NbBeCsSe₄ (space group I4̄, #82) by r2SCAN → calculated band gap 1.82 eV
ScYSe₂ (space group R3m, #160) by r2SCAN → calculated band gap 0.00 eV
ZnBeS2 (space group Pmc21) by HSE06 → calculated band gap 4.35 eV
TaTlO₃ (space group R3m, #160) by r2SCAN → calculated band gap 1.62 eV
CaTl₂Te₂ (space group R3̄m, #166) by HSE06 → calculated band gap 1.01 eV
HfCu₂Si₂S₆ (space group C2, #5) by HSE06 → calculated band gap 1.98 eV
Be₂Sr₂BaO₃TeSe (space group R3, #146) by HSE06 → calculated band gap 3.21 eV
ZnBe3Te4 (space group P3m1) by DD-r²SCANH with spin-orbit coupling → calculated band gap 2.38 eV
Y3HfN4 (space group R-3m) by r2SCAN → calculated band gap 0.00 eV
ZnBeSnSiN4 (space group Pc) by r2SCAN → calculated band gap 2.75 eV
Al₂Fe₄WTi (space group P4/mmm, #123) by HSE06 → calculated band gap 0.86 eV
mohite (dicopper tin trisulfide) by r²SCAN+rVV10 → calculated band gap 0.00 eV
NaAu4In2 (space group I4/mmm) by MS2 → calculated band gap 0.00 eV
TlBaSnTaO6 (space group F-43m) by HSE06 → calculated band gap 3.28 eV
LiReO₄ (lithium perrhenate) (space group C2/m, #12) by HSE06 → calculated band gap 5.45 eV
IrSr₄O₆ (space group R3̄c, #167) by HSE06 → calculated band gap 1.39 eV